Calculated properties

* the aqueous equilibrium [TiO(H2O)5]²⁺ + NH2OH ⇌ [Ti(NH2O)(OH)(H2O)4]²⁺ + H2O, ligand, in any protonation state: hydroxylamine: ωB97M-V/SMD//B3LYP-D4 with 12 explicit outer waters plus a DLPNO-CCSD(T) correction found without them (remark: not checked against measurements, and ωB97M-V/SMD's mean absolute error on binding constants is 1.8 log units) base-10 logarithm of the equilibrium constant at 25 °C -0.6
* [Sb(OH)$_4$]⁻(aq) + Cl⁻(aq) + H⁺(aq) ⇌ [SbCl(OH)$_3$]⁻(aq) + H$_2$O: LC-ωPBE-D3(BJ)/SMD//B3LYP-D4 with no outer waters and a literature proton hydration energy (remark: not checked against measurements, and ωB97M-V/SMD's mean absolute error on binding constants is 8.1 log units) base-10 logarithm of the equilibrium constant at 25 °C 20.0